Calculated properties

When the aqueous cleavage of the Si-O bond of Si(OH)2F-OSi(OH)3 (a cluster model of SiO2) by two HF (3 further explicit waters, etchant at 1 mol/L, its parts already together, an alternative to the lowest path found, associative path) is calculated with PBE0-D3(BJ)/SMD//B3LYP-D4 (remark: this method missed its lab check), the Gibbs energy barrier at 25 °C (largest rise from the reactants or any minimum reached first) is 48.6 kJ/mol.

We ran ωB97M-V/C-PCM//B3LYP-D4 on the cleavage of the Si–O bond by H3PO4 in water for the SiF3-OSi(OH)2F cluster model of SiO2 (3 additional explicit water molecules, 1 M etchant, associative mechanism) (remark: this method missed its lab check) and found that its Gibbs energy barrier at 25 °C (largest rise from the reactants or any minimum reached first) is 48.7 kJ/mol and its log10 of the Eyring rate per bond in s⁻¹ (25 °C, 1 mol/L of etchant) is 4.3.

When the H3PO4-aided aqueous reaction of water with the SiO2 model cluster Si(OH)3-OSi(OH)3 that breaks the Si–O bond (3 additional explicit water molecules, 1 M etchant, associative mechanism) is calculated with ωB97M-V/SMD//B3LYP-D4 (remark: this method missed its lab check; a lower path may exist), the Gibbs energy barrier at 25 °C (largest rise from the reactants or any minimum reached first) is 90.8 kJ/mol, the log10 of the Eyring rate per bond in s⁻¹ (25 °C, 1 mol/L of etchant) is -3.1 and the log10 of the second-order Eyring rate constant per bond in L mol⁻¹ s⁻¹ (25 °C, dilute limit) is -3.1.

We ran r2SCAN-D4/SMD//B3LYP-D4 on aqueous Si–C bond cleavage by H2O, assisted by NH3, in the low-k organosilicate model cluster SiF3-CH3 (with 3 extra explicit water molecules and 1 M etchant, via an associative route other than the lowest route identified) (remark: this method missed its lab check) and found that its Gibbs energy barrier at 25 °C (largest rise from the reactants or any minimum reached first) is 129.3 kJ/mol.

We ran PBE0-D3(BJ)/SMD//B3LYP-D4 on the aqueous HF/acetic acid etch step that breaks the Si-O bond of the SiO2 model cluster Si(OSiH3)2(OH)-OSiH3 (3 extra explicit H2O, [preassociated etchant] = 1 M, associative alternative to the lowest-energy path found) (remark: this method missed its lab check) and found that its Gibbs energy barrier at 25 °C (largest rise from the reactants or any minimum reached first) is 54.5 kJ/mol.

When the reaction in which H2O2 oxidizes the Si-Si bond of the silicon model cluster SiH(SiH3)F-SiH3 in water (3 more waters included explicitly, 1 mol dm⁻³ etchant, oxidation proceeds stepwise) is calculated with DLPNO-CCSD(T)/CBS//B3LYP-D4 plus ωB97M-V/SMD solvation (remark: this method missed its lab check), the Gibbs energy barrier at 25 °C (largest rise from the reactants or any minimum reached first) is 80.2 kJ/mol and the log10 of the Eyring rate per bond in s⁻¹ (25 °C, 1 mol/L of etchant) is -1.3.

We ran ωB97M-V/SMD//B3LYP-D4 on aqueous Si–O scission in a Si(OH)2F-OSiH3 cluster used to model SiO2 (H2O as the attacking species, ethylenediamine as the promoter) (with 3 extra explicit water molecules and 1 M etchant, via an associative route other than the lowest route identified) (remark: this method missed its lab check) and found that its Gibbs energy barrier at 25 °C (largest rise from the reactants or any minimum reached first) is 49.7 kJ/mol.

When the cleavage of the In–As bond by HF in water for the In(OH)2(H2O)-AsH2 cluster model of InAs (1 M etchant, 3 more waters treated explicitly, bond from the metal to the incoming group forms first) is calculated with DLPNO-CCSD(T)/CBS//B3LYP-D4 plus ωB97M-V/SMD solvation (remark: this method missed its lab check; the metal has fewer neighbors than in many solids, so may react far more easily than its film; the metal may hold too few waters; ωB97M-V's barriers on metals are below measured ones), the Gibbs energy barrier at 25 °C (largest rise from the reactants or any minimum reached first, even off the path) is 106.0 kJ/mol and the log10 of the Eyring rate per bond in s⁻¹ (25 °C, 1 mol/L of etchant) is -5.8.